DFT results

formula & symmetry & functional & single-crystal elastic constant C44 [GPa] & Hill-averaged Poisson ratio & polycrystalline longitudinal elastic wave velocity v_l [km s⁻¹] & aggregate shear-wave velocity V_S [km s⁻¹] & Debye temperature from elastic constants [K] \\
\hline
tetragonal Al1 Co8 & I4/mmm & PET-OMat-S (machine-learned potential) & 122.8 & 0.282 & 5.783 & 3.188 & 474.3 \\